DFT results

HCHO* → HCO* + H* on EtCp-precovered Ru(0001) (1.9 EtCp/nm²), cell cross-section 1.59 nm^2 by rev-vdW-DF2 (remark: this method missed its lab check on clean surfaces' barriers; an adsorbed state may be short-lived) → Ea,rev (from separately adsorbed products) 0.40 eV
CH3OH(a) → CH3(a) + OH(a) on Mo(110) precovered with 2.9 × 10¹⁴ (CH3)3CN/cm², cell cross-section 1.75 nm^2 by RPBE//rev-vdW-DF2 (remark: a structure isn't fully relaxed; a lower path, on which other bonds change too, may exist) → Ea,rev (from separately adsorbed products) 2.94 eV, transition-state energy relative to the gas-phase reactant 1.68 eV
dissociation of adsorbed WCl into adsorbed W and Cl on the Si-terminated (112) surface of tetragonal WSi2 at an initial iodine coverage of 4.8 atoms/nm², cell cross-section 1.24 nm^2 by RPBE//rev-vdW-DF2 (remark: the surface itself rearranges; the layer rearranges into a higher form than its reference, and a lower one may exist; the saddle has no imaginary mode on a rigid slab) → Ea,rev (from separately adsorbed products) 0.27 eV
reaction SiH3CH3* → CH3* + SiH3* on Co/Si-terminated CoSi(100) precovered with 3.2 Me-amd per nm², 1.56 nm² cell, Me-amd: N,N'-dimethylacetamidinate by r²SCAN+rVV10//rev-vdW-DF2 (remark: the same calculation in rev-vdW-DF2 missed its lab check on clean surfaces' barriers; the layer has a lower arrangement that the search missed; the slab's lower magnetic state isn't used) → Ea,rev (from separately adsorbed products) 1.53 eV, transition-state energy relative to the gas-phase reactant 0.60 eV
reaction AlH(CH3)2* → Al(CH3)2* + H* on Al-terminated γ-TiAl(110) precovered with 17.5 F per nm², cell cross-section 1.37 nm^2 by RPBE//rev-vdW-DF2 (remark: the surface itself rearranges; the layer has a lower arrangement that the search missed; the barrier may be too high, as the path starts above the reactants' lowest state; the layer rearranges into a higher form than its reference, and a lower one may exist; the search may have missed a lower arrangement of the layer; may include a further rebuilding of the surface) → Ea,rev (from separately adsorbed products) 2.52 eV
SiH3CH3* → CH3* + SiH3* on the (110) face of CsCl-type RuSi, Ru/Si-terminated, with an Si precoverage of 14.4 per nm², cell cross-section 0.97 nm^2 by optB88-vdW//rev-vdW-DF2 (remark: the same calculation in rev-vdW-DF2 missed its lab check on clean surfaces' barriers; the surface itself rearranges; the layer rearranges into a higher form than its reference, and a lower one may exist) → Ea,rev (from separately adsorbed products) 2.62 eV
SiH3CH3* → SiH2CH3* + H* on F-precovered, Si-terminated tetragonal MoSi2(112) (16.9 F/nm²), cell cross-section 1.24 nm^2 by rev-vdW-DF2 (remark: this method missed its lab check on clean surfaces' barriers; the surface itself rearranges; the layer rearranges into a higher form than its reference, and a lower one may exist; an adsorbed state may be short-lived; the layer has a lower arrangement that the search missed; may include a further rebuilding of the surface; only an estimate, as no saddle converged) → Ea,rev (from separately adsorbed products) 0.92 eV
CH3OH* → CH3O* + H* on Ir(111) with 1.9 hfac ligands per nm² preadsorbed, 1.61 nm² cell, hfac: hexafluoroacetylacetonate by RPBE//rev-vdW-DF2 (remark: the barrier may be too high, as the path starts above the reactants' lowest state) → Ea,rev (from separately adsorbed products) 0.97 eV